Calculated properties

wurtzite AlN (space group P6<sub>3</sub>mc), platinum atom occupying an aluminum lattice site (PtAl), charge -2, spin 1/2, about C1 symmetry, nucleus: Al with 4 N at 1.82 to 1.90 Å, 3.02 Å from the atom with the most spin / PBEsol on HSE06 geometries (remark: the isotropic part lacks core polarization) / isotropic ²⁷Al HFCC: 16.5 MHz / ²⁷Al dipolar hyperfine coupling b (A<sub>∥</sub> = a<sub>iso</sub> + 2b): 1.65 MHz